PdF3 in R-3c, #167, neutral vacancy on the F sublattice (V_F), periodic cell with 32 atoms by LDA → DOS near E_F (about ±0.4 eV) 0.570 states/eV per atom
Ta2Fe3Ga in P63/mmc, #194 by GGA-PBEsol → DOS near E_F (about ±0.4 eV) 0.886 states/eV per atom, spin polarisation in the vicinity of the Fermi level 6.03 %, maximum local spin moment 1.558 Bohr magnetons
ScPd4As2 in P42/mnm, #136, substitutional Si on the As site (Si_As), 1/8 substitution by r²SCAN → DOS near E_F (about ±0.4 eV) 0.541 states/eV per atom
NbNi2Sn in Fm-3m, neutral Ni vacancy, 32-atom cell by HISS → DOS near E_F (about ±0.4 eV) 0.340 states/eV per atom
Mg2NiCu3 in R-3m, #166, substitutional Al on the Mg site (Al_Mg), 1/8 substitution by vdW-DF-cx → DOS near E_F (about ±0.4 eV) 0.389 states/eV per atom
K3Na3Nb8P5O35 in R32 by LDA → DOS near E_F (about ±0.4 eV) 0.152 states/eV per atom
Ca4MgGa3 in P4/mmm, #123, neutral vacancy on the Ga sublattice (V_Ga) (site 3 of 3), periodic cell with 32 atoms by GGA-PBEsol → DOS near E_F (about ±0.4 eV) 0.554 states/eV per atom
La3PSe2 in C2/m, #12 by GGA-PBEsol → DOS near E_F (about ±0.4 eV) 0.465 states/eV per atom, shear modulus (VRH average) 40.96 GPa, Hill-averaged Young's modulus 104.4 GPa, VRH Poisson's ratio 0.274, polycrystalline longitudinal sound velocity 4.614 km s⁻¹, polycrystalline shear wave velocity 2.574 km s⁻¹
Co3Si in P63/mmc, #194, substitutional Li on the Si site (Li_Si), 25% Li substitution by LDA (VWN) → DOS near E_F (about ±0.4 eV) 1.339 states/eV per atom, spin polarisation in the vicinity of the Fermi level -51.50 %, total spin moment per cell 13.8 Bohr magnetons, maximum local spin moment 1.404 Bohr magnetons
BaMgAg in I4/mmm, #139 by HSE03 → DOS near E_F (about ±0.4 eV) 0.692 states/eV per atom
Pt4Pd3Sb in C2/m, #12, substitutional Sn on the Sb site (Sn_Sb), 1/4 substitution by HSE (remark: doubtful: the k-mesh, or the interpolation on it, may be too coarse) → DOS near E_F (about ±0.4 eV) 0.682 states/eV per atom
Ca2IrRh3 in R-3m, #166, neutral vacancy on the Ir sublattice (V_Ir), periodic cell with 24 atoms by HSE (remark: doubtful: the average over energy may be far from the value at the Fermi level itself, and can even change the other way) → DOS near E_F (about ±0.4 eV) 0.482 states/eV per atom